First-principles data

cubic MgSe8Zn7 (space group F-43m, No. 216), Ru_Zn, chemically ordered alloy, 4b site, 4 Se neighbors, mean bond length 2.47 Å by DD-RSH-CAM → r_min(Ru–Se), charge state q = -1 2.54 angstrom, distance of the Ru atom from the lattice site, charge -1 0.01 angstrom